Within r2SCAN meta-GGA, the bcc Mo Σ3 (111)[1-10] symmetric tilt GB with S at the boundary (1.45 solute atoms per nm²) (remark: this method missed its lab check) is found to have a most negative segregation energy among the sites, from the most stable site in bulk Mo (negative = attractive) of -2.29 eV.